rocksalt MgO with 4 Ga_Mg and 2 V_Mg per 16 f.u., lowest arrangement found, stress-free, space group C2/m / DFT-PBEsol (remark: not checked against measurements) / lowest non-acoustic phonon frequency at the gamma point (30-atom cell, LO-TO splitting omitted) 128 cm⁻¹ / highest zone-centre optical phonon frequency in the 30-atom cell without LO-TO splitting 627 cm⁻¹
reaction Al(CH3)3* → Al(CH3)2* + CH3* on Al/Ni-terminated NiAl(110) precovered with 1.2 dmap per nm², 1.64 nm² cell, dmap: 1-dimethylamino-2-propoxide / rev-vdW-DF2 (remark: counts from the reactant's rearranged layer; the top may be too high, as its layer is in a higher form than the reactant's; the search may have missed a lower arrangement of the layer) / length of the breaking Al-C bond in the transition state 3.10 Å / imaginary frequency of the transition state (magnitude, rigid slab) 49 cm⁻¹ / Q_ads^TS (Bader, net) 0.00 e / E_ZPE(TS) − E_ZPE(IS) -0.02 eV
Cl-covered Si0.5Ge0.5(100)(2×1) (two Cl per dimer, one on each atom), one impact of a neutral 35 eV Ar atom, incident along the normal, aimed at a point 0.1 Å from the middle of the widest gap between the top atoms, on a line that passes 1.85 Å from Ge 1.2 Å below the top and 0.23 Å from Ge 2.5 Å below the top, slab at 0 K / RPBE on r2SCAN geometries (remark: not checked against measurements; the slab is thin for this impact; one trajectory, not a mean) / lasting change in total energy on going from the undisturbed target and free incident particle to the relaxed target plus any departed particles at rest 6.03 eV
a-Ga-Zn-O (cation ratio Ga:Zn = 5:1), O atom (bonded to 3 Ga; 3.73 Å from the defect) at interstitial H (charge -1; as a hydroxyl; nearest metals Zn at 2.2 Å, Ga at 2.6 Å, Ga at 2.7 Å, Ga at 2.8 Å and Ga at 2.9 Å) / DFT-r2SCAN (remark: not checked against measurements; a learned potential made the glass; metals trap two of the electrons; includes a lasting rearrangement of the glass; without the cell's charged background, about 0.2 eV higher per unit of positive charge; with the core hole its sign may differ) / O 1s binding energy shift without final-state effects, relative to the O average in the defect-free film 0.56 eV / initial-state chemical shift of the O 1s XPS binding energy from the same atom's defect-free value -0.18 eV
a-Ga-Zn-O (cation ratio Ga:Zn = 1:5), O atom (bonded to 1 Ga and 2 Zn at 1.80 to 1.98 Å), defect-free, quenched sample 6 / HSE06 on r2SCAN geometries (remark: such values missed their lab check; a learned potential made the glass) / electric quadrupole coupling constant C_Q of the O-17 nucleus 4.53 MHz
amorphous In-Ga oxide (In:Ga = 2:1), O atom (bonded to 2 In and 1 Ga at 1.84 to 2.10 Å), defect-free, quenched sample 4 / HSE06 on r2SCAN geometries (remark: such values missed their lab check; a learned potential made the glass) / electric quadrupole coupling constant C_Q of the O-17 nucleus 6.34 MHz
hydroxylated α-Al2O3(0001), with 15.3 bridging OH per nm², band of the torsion of CH3 bonded to Si (mixed with the skeletal bend at OH bonded to two Al; skeletal bend at Al bonded to six O; 4 modes per cell) at the reacting site before the step O-SiMe3* + AlMe3 → O-AlMe2* + SiMe4 (earlier: SiMe3(NMe2) binds at O-H and loses NMe2 as HNMe2), 1.4 nm² cell / DFT-PBEsol (remark: not checked against measurements; less sure, as it couples to atoms that were held) / infrared intensity per cell for polarization perpendicular to the surface 5.4 km/mol
silicon, Zn-Zn pair (ZnSi–ZnSi), net spin 1 μB at charge -1 and 0 μB at charge -2 / HISS (remark: such values missed their lab check) / spectral width of the emission at T = 0 K (e⁻ capture, initial q = -1) 0.10 eV / luminescence band width at 0 K for capture of a hole by the defect with charge -2 0.07 eV
Si2Cl6* dissociation into SiCl2SiCl3* and Cl* on the Si-terminated (112) surface of tetragonal MoSi2 with 12.1 preadsorbed F atoms per nm², 1.24 nm² cell / harmonic transition-state theory on RPBE//rev-vdW-DF2 (remark: the surface itself rearranges; the layer rearranges into a higher form than its reference, and a lower one may exist; may include a further rebuilding of the surface; may be too fast, as any rise to the separated fragments isn't counted; the reactant is unbound in this method, so this means little) / log10 of the forward rate constant in s⁻¹ at 200 °C -50.8 / log10 of the forward rate constant in s⁻¹ at 300 °C -39.9 / log10 of the forward rate constant in s⁻¹ at 400 °C -32.3
the first intermediate in the aqueous cleavage of the Si-Si bond of Si(SiH3)(OH)2-SiH3 (a cluster model of silicon) by HF2⁻, 6 further explicit waters, etchant at 1 mol/L, associative path; at this point: adduct / ωB97M-V/SMD//B3LYP-D4 / WBI(Si–Si_leaving) 0.81 / partial charge on the central Si from IAO population analysis 1.21 e / IAO partial charge of the leaving silicon atom 0.18 e / Si–F Wiberg index for the newly created bond 0.37
HfZrO4 in Pc, Zn on Hf's site, net spin 1 μB at charge -1 and 0 μB at charge -2 / HISS (remark: one charge is never the lowest (negative U); the host also self-traps holes; such values missed their lab check) / vertical emission energy for recombination of a valence band hole with the defect in charge state -2 0.13 eV / vertical photoionisation energy for hole release from charge state -1 3.15 eV
amorphous Ga-Zn oxide (Ga:Zn = 1:1), O atom (bonded to 3 Ga at 1.85 to 1.89 Å), defect-free, quenched sample 6 / HSE06 on r2SCAN geometries (remark: such values missed their lab check; a learned potential made the glass) / electric quadrupole coupling constant C_Q of the O-17 nucleus 6.53 MHz